Computed values

At the r²SCAN level, HfRh3 deposited on SiGe (100) shows an interfacial energy of -0.70 J/m^2. At the r²SCAN level, NiSi deposited on CdS (0001) shows an interfacial energy of 1.28 J/m^2. According to r²SCAN, NbRh deposited on AlN (000-1) has an interfacial energy of 1.91 J/m^2. According to r²SCAN, BaGe deposited on 6H-SiC (0001) has an interfacial energy of 1.94 J/m^2. At the r²SCAN level, LaPd3 on Ga2AsP(001) shows an interfacial energy of 0.10 J/m^2. At the r²SCAN level, NiSi2 deposited on H-terminated diamond (111) shows an interfacial energy of 0.13 J/m^2. At the r²SCAN level, VB on β-Ga2O3(100) shows an interfacial energy of 1.10 J/m^2. At the r²SCAN level, Rh2Si deposited on Si (100), with Au segregated at the interface shows an interfacial energy of 0.41 J/m^2.